Calculated properties

Cu_Co at the Σ9 (221)[1-10] STGB in fluorite-type CoSi2 (segregant areal density 0.79 nm^-2) was studied in r²SCAN, where its d_min(Cu-Si) equals 2.22 Å, its d_min(Cu-Co) equals 2.72 Å, its q_Bader(Cu solute) equals -0.82 e and its normal expansion relative to the clean grain boundary equals 0.01 Å.